Computed values

| Crystal | Space group | Theory | Result |
|---|---|---|---|
| Al4Ca2Cu3Zn | P-4m2 | r²SCAN | PDOS(E_F) of calcium 3d orbitals per eV per atom of Ca 0.46; PDOS(E_F) of copper 3d orbitals per eV per atom of Cu 0.096; PDOS(E_F) of zinc 3d orbitals per eV per atom of Zn 0.015; PDOS(E_F) of aluminum 3p orbitals per eV per atom of Al 0.55 |
| NbRuGa | P-62m | r²SCAN | (ρλ)_max (worst transport axis) 34.0 ×10⁻¹⁶ Ω m² |